compound, case, theory, remark, result
unsupported 6-cation-layer (100) slab cleaved from ferroelectric o-HfO2 (Pca21), "polar axis: c, adsorbed NH3: 2 per face, cell area: 25 Å²", r2SCAN+rVV10, the same calculation in HSE06 missed its lab check; it may have no barrier to the lower form; sensitive to the arrangement of H; only metastable; the k-mesh can miss a band edge, ionisation potential from the bulk valence band maximum averaged over the two faces 4.73 eV
a free-standing (001) film of 4 cation layers cut from monoclinic (P21/c) Hf0.5Zr0.5O2, "Hf and Zr in alternate planes, with 2 H2O taken up on each face per 27 Å² cell", HSE06 on r2SCAN+rVV10 geometries, this method missed its lab check; sensitive to the arrangement of H; the k-mesh can miss a band edge, bulk-referenced IP of the surface with the higher vacuum energy 7.13 eV; ionisation energy I from bulk E_v at the face with lower E_vac 6.95 eV
a free-standing (111) film of 5 cation layers cut from monoclinic (P21/c) ZrO2, with 2 × (O replaced by 2 F) on each face per 49 Å² cell, r2SCAN+rVV10, not checked against measurements; the k-mesh can miss a band edge, mean IE of the two faces 8.48 eV; EA (average of both surfaces) 4.17 eV; computed E_g (counting any surface states) 4.31 eV